First-principles data

We ran r2SCAN ΔSCF on r2SCAN+rVV10 geometries on a C atom (in C2F3O2; bonded to 3 F and C) of reacted CF3COOH (split into C2F3O2 (on Hf) and H (on O)) on clean (-111) face of HfO2 in the monoclinic phase (adsorption density 0.76 nm⁻²) (remark: not checked against measurements; other products may be lower) and found that its ΔEB(C 1s) relative to C coordinated by 3 F and one C in CF3COOH gas is -1.61 eV, its C 1s BE shift due to initial-state effects (ref. C bound to 3 F and C in CF3COOH vapour) is -0.41 eV and its ΔBE_final-state(C 1s) vs. C bonded to 3 F and C in CF3COOH(g) is -1.20 eV.